Simulation summary

Calculations on NaCl-type sodium iodide with PET-OMAD-S (machine-learned potential) yield a shear modulus (Hill average) of 8.70 GPa, a Young's modulus (Hill average) of 21.97 GPa, an elastic constant C11 of 33.77 GPa, an elastic constant C12 of 6.21 GPa, an elastic constant C44 of 6.34 GPa and a highest zone-centre vibration of the computed cell of 120.2 cm⁻¹. Measurements on it find a shear modulus of 8.5 GPa (cubic, 293 K, polycrystal average from single-crystal data), a Young's modulus of 21.85 GPa (NaCl structure, polycrystal, 298 K, Voigt-Reuss-Hill average of single-crystal constants, from single-crystal elastic constants), a C11 of 30.07 GPa (cubic, single crystal, 300 K), a C12 of 8.9 GPa (NaCl type, single crystal, 298 K) and a C44 of 7.2 GPa (single crystal).